When a Te_Sb center in ordered Ga0.5Al0.5Sb [P-4m2] (ordered alloy, chemical potentials referenced to the elemental phases) is calculated with rev-vdW-DF2 with HSE06 band edges (remark: not checked against measurements), the formation energy with Fermi level in mid gap is -0.10 eV and the most stable charge with Fermi level in mid gap is 1 e. We ran rev-vdW-DF2 with HSE06 band edges on Si on P's site in InAlP2 [P-4m2] (with the pure elements as reservoirs) (remark: not checked against measurements) and found that its formation energy with Fermi level in mid gap is 1.71 eV and its most stable charge with Fermi level in mid gap is -1 e. We ran HSE06 on a Mo_Ga center in ordered Ga0.75Al0.25P [P-43m] (ordered alloy, chemical potentials referenced to the elemental phases) (remark: a hybrid suits this metal reservoir poorly; not checked against measurements) and found that its formation energy with Fermi level in mid gap is 2.55 eV, its most stable charge with Fermi level in mid gap is 0.00 e, its formation energy with Fermi level at valence band top (charge +1) is 1.52 eV, its formation energy with Fermi level at valence band top (charge 0) is 2.55 eV and its formation energy with Fermi level at valence band top (charge -1) is 4.26 eV. When a Mn_i center in zinc-blende AlP (μi = μi(pure element) for every species) is calculated with r2SCAN with HSE06 band edges (remark: a lower state may be missing; not checked against measurements), the formation energy with Fermi level in mid gap is 1.06 eV and the most stable charge with Fermi level in mid gap is 2 e. We ran HSE06 on a Ni_In center in ordered In0.25Al0.75As [P-43m] (ordered alloy, chemical potentials referenced to the elemental phases) (remark: a hybrid suits this metal reservoir poorly; not checked against measurements) and found that its formation energy with Fermi level in mid gap is 0.93 eV, its most stable charge with Fermi level in mid gap is -1 e, its formation energy with Fermi level at valence band top (charge 0) is 1.60 eV, its formation energy with Fermi level at valence band top (charge -1) is 2.01 eV and its formation energy with Fermi level at valence band top (charge -2) is 3.71 eV. We ran r2SCAN with HSE06 band edges on a Co_Sc center in cubic Sc2O3 [Ia-3] (Wyckoff 8a site with 6 O neighbours, mean distance 2.12 Å, chemical potentials set to the elemental phases) (remark: not checked against measurements) and found that its formation energy with Fermi level in mid gap is 6.90 eV and its most stable charge with Fermi level in mid gap is -1 e. When a Pd_Al center in rhombohedral LaAlO3 [R-3c] (μi = μi(pure element) for every species) is calculated with rev-vdW-DF2 with HSE06 band edges (remark: not checked against measurements), the formation energy with Fermi level in mid gap is 8.35 eV and the most stable charge with Fermi level in mid gap is 1 e. When interstitial Ar in GaAl3P4 [P-43m] (an ordered alloy, with the pure elements as reservoirs) is calculated with rev-vdW-DF2 with HSE06 band edges (remark: a lower state may be missing; not checked against measurements), the formation energy with Fermi level in mid gap is 5.13 eV and the most stable charge with Fermi level in mid gap is 0.00 e. When a W_Sb center in stibnite Sb2S3 (Wyckoff position 4c, coordinated by 5 S at an average distance of 2.70 Å, most favourable growth conditions, Δμ_W = -1.68 eV and Δμ_Sb = 0 eV relative to the elemental phases) is calculated with r2SCAN+rVV10 with HSE06 band edges (remark: not checked against measurements), the formation energy with Fermi level in mid gap is 2.16 eV. We ran r2SCAN with HSE06 band edges on Br on Se's site in MgZn7Se8 [F-43m] (an ordered alloy, on the 16e site with 3 Zn + 1 Mg neighbours at a mean 2.47 Å, with the pure elements as reservoirs) (remark: not checked against measurements) and found that its formation energy with Fermi level in mid gap is 0.15 eV and its most stable charge with Fermi level in mid gap is 1 e. When a Mg_In center in ordered In0.25Al0.75P [P-43m] (ordered alloy, chemical potentials referenced to the elemental phases) is calculated with HSE06 (remark: not checked against measurements), the formation energy with Fermi level in mid gap is -0.13 eV, the most stable charge with Fermi level in mid gap is -1 e and the formation energy with Fermi level at valence band top (charge -1) is 1.07 eV. When Mo on Zn's site in zinc-blende ZnSe [F-43m] (with the pure elements as reservoirs) is calculated with HSE06 (remark: a hybrid suits this metal reservoir poorly; not checked against measurements), the formation energy with Fermi level in mid gap is 3.01 eV, the most stable charge with Fermi level in mid gap is 1 e, the formation energy with Fermi level at valence band top (charge +2) is 1.06 eV and the formation energy with Fermi level at valence band top (charge +1) is 1.80 eV.